compound & system & theory & remark & decadic logarithm of the rate of passage over the barrier (s⁻¹ per empty site) starting from gas at 1 Torr and 100 °C & decadic logarithm of the rate of passage over the barrier (s⁻¹ per empty site) starting from gas at 1 Torr and 200 °C & decadic logarithm of the rate of passage over the barrier (s⁻¹ per empty site) starting from gas at 1 Torr and 300 °C & decadic logarithm of the rate of passage over the barrier (s⁻¹ per empty site) starting from gas at 1 Torr and 400 °C & log10(k/s⁻¹) from the adsorbed state at 100 °C & log10(k/s⁻¹) from the adsorbed state at 200 °C \\
\hline
α-cristobalite SiO2(101) slab with 4.9 single Si–OH groups per square nanometer of surface & reaction O-SiH2I* + N2O → O-SiHI(OH)* + N2 (oxidant's insertion; following O-H* + SiH2I2 → O-SiH2I* + HI; the grafted Si is bonded to one O of the surface), lateral cell size 1.63 nm² & transition-state theory on r²SCAN+rVV10 & not checked against measurements & -17.3 & -13.0 & -10.1 & -8.0 & -11.8 & -6.7 \\